Calculated properties

At the r2SCAN + SOC level, Y2FeIr2 (Immm) shows a local orbital moment on Y with [0 1 −0.12] as the spin quantisation axis of 0.003 Bohr magnetons, a local orbital moment on Fe with [0 1 −0.12] as the spin quantisation axis of 0.059 Bohr magnetons, a local orbital moment on Ir with [0 1 −0.12] as the spin quantisation axis of 0.042 Bohr magnetons, a μ_orb of Y (spins ∥ a) of -0.007 Bohr magnetons, a μ_orb of Fe (spins ∥ a) of 0.041 Bohr magnetons and a μ_orb of Ir (spins ∥ a) of 0.031 Bohr magnetons.
At the r2SCAN + SOC level, Sc4CoRh2In (R-3m) shows an orbital magnetic moment of rhodium with spins along c of 0.025 Bohr magnetons and a μ_orb of Rh (spins ∥ a) of 0.025 Bohr magnetons.
At the r2SCAN + SOC level, FeNi3Pd4 (C2/m) shows a local orbital moment on Fe with [1 0 0.92] as the spin quantisation axis of 0.057 Bohr magnetons and an orbital magnetic moment of iron with spins along the b axis of 0.057 Bohr magnetons.
At the r2SCAN + SOC level, C6H4FeN3O4S (P-1) shows a local orbital moment on Fe with [−0.56 0.02 1] as the spin quantisation axis of 0.011 Bohr magnetons and a local orbital moment on Fe with [−0.52 1 −0.22] as the spin quantisation axis of 0.017 Bohr magnetons.
At the r2SCAN + SOC level, Ta2MnSi3 (P63/mmc) shows a μ_orb of Mn (spins ∥ a) of 0.030 Bohr magnetons.
At the r2SCAN + SOC level, Sc2MnSnC (P4/mmm) shows an orbital magnetic moment of manganese with spins along c of 0.021 Bohr magnetons and a μ_orb of Mn (spins ∥ a) of 0.009 Bohr magnetons.
According to r2SCAN + SOC, NiIr2Zn (C2/m) has a local orbital moment on Ni with [0.14 0 1] as the spin quantisation axis of 0.010 Bohr magnetons, a local orbital moment on Ir with [0.14 0 1] as the spin quantisation axis of 0.052 Bohr magnetons, an orbital magnetic moment of nickel with spins along the b axis of 0.014 Bohr magnetons and an orbital magnetic moment of iridium with spins along the b axis of 0.054 Bohr magnetons.
According to r2SCAN + SOC, CaFeRuGe2 (I-4m2) has an orbital magnetic moment of ruthenium with spins along c of -0.013 Bohr magnetons and a μ_orb of Fe (spins ∥ a) of 0.068 Bohr magnetons.
At the r2SCAN + SOC level, Sc5Co2Cu (I4/mcm) shows an orbital magnetic moment of cobalt with spins along c of 0.031 Bohr magnetons and a μ_orb of Co (spins ∥ a) of 0.030 Bohr magnetons.
At the r2SCAN + SOC level, LiBaVF6 (C2) shows a local orbital moment on V with [−0.09 0 1] as the spin quantisation axis of -0.038 Bohr magnetons.
At the r2SCAN + SOC level, Sr2FeGa3 (P63/mmc) shows an orbital magnetic moment of iron with spins along c of 0.056 Bohr magnetons.
At the r2SCAN + SOC level, FeCu8 (I4/mmm) shows an orbital magnetic moment of iron with spins along c of 0.064 Bohr magnetons.
According to r2SCAN + SOC, orthorhombic chromium monoboride has a local orbital moment on Cr with [0 0.40 1] as the spin quantisation axis of -0.002 Bohr magnetons and a local orbital moment on Cr with [0 −0.34 1] as the spin quantisation axis of -0.002 Bohr magnetons.
At the r2SCAN + SOC level, Fe6Rh5Ir (Immm) shows a μ_orb of Ir (spins ∥ a) of 0.141 Bohr magnetons and an orbital magnetic moment of iridium with spins along c of 0.141 Bohr magnetons.
At the r2SCAN + SOC level, TaCoIr (P63/mmc) shows an orbital magnetic moment of cobalt with spins along c of 0.009 Bohr magnetons.
At the r2SCAN + SOC level, Hf2FeZn (P4/mmm) shows an orbital magnetic moment of hafnium with spins along c of -0.031 Bohr magnetons, an orbital magnetic moment of zinc with spins along c of -0.003 Bohr magnetons, an orbital magnetic moment of hafnium with spins along [110] of -0.033 Bohr magnetons and an orbital magnetic moment of iron with spins along [110] of 0.034 Bohr magnetons.